Simulation summary

With PBEsol+D3(BJ), we obtain for ordered Ba₀.₅Sr₀.₅PbO₃ [Pmma, #51] (Pmma ordering, 33% unlike pairs) (remark: doubtful: it includes the strain energy of another functional's geometry) a relative energy E_rel (reference: Imm2 ordering) of 2.234 meV per atom.
With DFT-PBE, we obtain for AlGa₂Sb₃ [Cc, #9] a relative energy E_rel (reference: Imm2 ordering) of -0.008 meV per atom.
Calculations on Al₃AsP₂ [Cc, #9] with RPBE (remark: doubtful: it includes the strain energy of another functional's geometry) yield a relative energy E_rel (reference: Imm2 ordering) of -0.383 meV per atom.
Calculations on ordered Ta₀.₅Nb₀.₅Sb [P1, #1] (P1 ordering, 56% unlike pairs) with HSEsol (remark: doubtful: it includes the strain energy of another functional's geometry) yield a relative energy E_rel (reference: Imm2 ordering) of 1.528 meV per atom.
With DFT (LDA), we obtain for Al₂GaSb₅Sc₂ [P1, #1] (Cm ordering, 42% unlike pairs) (remark: doubtful: it includes the strain energy of another functional's geometry) a relative energy E_rel (reference: Imm2 ordering) of 2.217 meV per atom.
Calculations on ordered ZnS₀.₆Se₀.₂Te₀.₂ [C222, #21] with revPBE+D3(BJ) (remark: doubtful: it includes the strain energy of another functional's geometry) yield a relative energy E_rel (reference: Imm2 ordering) of -1.865 meV per atom.
With GFN1-xTB (tight binding), we obtain for AlGa₂P₃ [Cm, #8] a relative energy E_rel (reference: Imm2 ordering) of 2.693 meV per atom.
Calculations on GaIn₂N₃ [Cm, #8] with DFT-PBEsol yield a relative energy E_rel (reference: Imm2 ordering) of 15.55 meV per atom.
Calculations on HfTaMoC3 [C2/c] with DFT-r2SCAN (remark: doubtful: it includes the strain energy of another functional's geometry) yield a relative energy E_rel (reference: Imm2 ordering) of 0.377 meV per atom.
Calculations on Ga3PAs2 [Cc] with DFT-PBEsol (remark: doubtful: it includes the strain energy of another functional's geometry) yield a relative energy E_rel (reference: Imm2 ordering) of -0.518 meV per atom.